* CuZrI6 (C2), neutral Zr vacancy, 32-atom cell: LDA M_tot per cell 1.917 μ_B, maximum site-projected spin moment 0.382 μ_B
* TaOI2, sheet: PBEsol electron affinity χ 4.08 eV